First-principles data

When orthorhombic InI [No. 63] (+1.6% uniaxial strain parallel to [010]) is calculated with rev-vdW-DF2, the mean electron mass is 0.23 electron masses.
We ran PBE on trigonal InGaAl2N4 [No. 156] (+2% (0001) biaxial strain, out-of-plane dimension fixed) and found that its mean electron mass is 0.17 electron masses.
We ran rVV10 on Ga2AlBN4 [Cm] (at 3 GPa) and found that its mean electron mass is 0.29 electron masses.
When KRbSeBr6 [P4/nmm] is calculated with PBE, the mean electron mass is 0.41 electron masses.
We ran PBE on cubic Ca2ZrPbO6 [No. 225] (remark: doubtful) and found that its mean electron mass is 0.38 electron masses.
When monoclinic Si5GeN8 [No. 9] (-0.8% uniaxial strain parallel to [100]) is calculated with r²SCAN, the mean electron mass is 0.50 electron masses.
We ran PBE on gamma-MgH2 ((001) in-plane biaxial strain of -1%) and found that its mean electron mass is 0.52 electron masses.
We ran PBE on t-HfO2 ((001) in-plane biaxial strain of -1.5%) and found that its mean electron mass is 0.90 electron masses.
We ran LDA on orthorhombic ZnPbS2 [No. 59] (remark: doubtful: the gap is so narrow that the bands may be inverted) and found that its mean electron mass is 0.27 electron masses.
When orthorhombic LiMnPO4 [No. 62] (+3% axial strain along [001] at fixed cross-section) is calculated with PBEsol (remark: not the ground state), the mean electron mass is 4.03 electron masses.
We ran AM05 on Ca2AuN [Fm-3m] (at 10 GPa) (remark: doubtful: the gap is so narrow that the bands may be inverted) and found that its mean electron mass is 0.12 electron masses.
When rhombohedral InGaO3 [No. 155] is calculated with revPBE, the mean electron mass is 0.15 electron masses.
When Cs2AgSbCl6 double perovskite (shear strain of +3.6% between the [110] and [001] directions) is calculated with PBEsol (remark: doubtful), the mean electron mass is 0.35 electron masses.
When ilmenite ZnSnO3 ((0001) in-plane biaxial strain of +2%) is calculated with GLLB-SC, the mean electron mass is 0.24 electron masses.
We ran LDA on Cs4TiGeCl12 [R-3m] (remark: doubtful) and found that its mean electron mass is 1.78 electron masses.
When tetragonal ScNbO4 [No. 115] (at the lattice parameters of YNbO4) is calculated with mBJ (remark: doubtful), the mean electron mass is 0.87 electron masses.